DFT results

| Compound | Functional | Interfacial energy [J/m²] |
|---|---|---|
| InAlAs<sub>2</sub> (001)/NiSb interface | r²SCAN | 0.82 |
| ZnO (000-1)/LaS interface | r²SCAN | -1.73 |
| ErPt3 on Si(001) | r²SCAN | -0.62 |
| MoN on CdTe(001) | r²SCAN | 0.79 |
| Yb3Ge5 on SiGe(110) | r²SCAN | 0.50 |
| Cd<sub>2</sub>SeTe (001)/Pd interface | r²SCAN | 0.13 |
| GaN (0001)/Fe<sub>2</sub>As interface | r²SCAN | 1.38 |
| GaN (000-1)/ErSb interface | r²SCAN | 0.59 |
| ZnSe (001)/Ni<sub>2</sub>In interface | r²SCAN | 0.73 |
| GaP (001)/MoN interface | r²SCAN | 0.87 |
| InGaAs<sub>2</sub> (001)/V<sub>3</sub>Sn interface | r²SCAN | 0.29 |
| CdTe (001)/TaN interface | r²SCAN | 0.68 |
| InAs (110)/Yb<sub>3</sub>Si<sub>5</sub> interface | r²SCAN | -0.14 |
| AlGaN<sub>2</sub> (10-10)/ErSi interface | r²SCAN | 0.64 |
| PtSn2 on InGaAs2(001) | r²SCAN | 0.91 |
| CrPt3 on 6H-SiC(0001) | r²SCAN | 0.38 |
| N-terminated diamond (110)/Yb<sub>3</sub>Si<sub>5</sub> interface | r²SCAN | 4.54 |
| AlGaN<sub>2</sub> (0001)/Lu<sub>3</sub>Si<sub>5</sub> interface | r²SCAN | 0.20 |
| GaN (000-1)/GdB<sub>2</sub> interface | r²SCAN | -0.01 |
| MoN on β-Ga2O3(001) | r²SCAN | 1.00 |
| ErSi on GaN(0001) | r²SCAN | 0.54 |
| Ge (001)/VN interface | r²SCAN | 1.24 |
| AlGaSb<sub>2</sub> (110)/YRh<sub>5</sub> interface | r²SCAN | -0.83 |
| Ge (111)/NbN interface | r²SCAN | 1.30 |